PBEsol ΔSCF on r2SCAN+rVV10 geometries predicts that a surface Co atom (bonded to 9 Co, and to Se of the adsorbate; 0.1 Å above the adsorbate-free surface's top heavy atom; one of 3 alike) beside reacted H2Se (split into Se (on Co) and 2 × H (on Co)) on Co(0001) (clean surface) (1.19 nm⁻² coverage) (remark: its lab check passed, but had no case like this; other products may be lower; about the mean of a spin-split line) has an EB(Co 2p3/2) − EB(substrate Co 2p3/2) of -0.14 eV.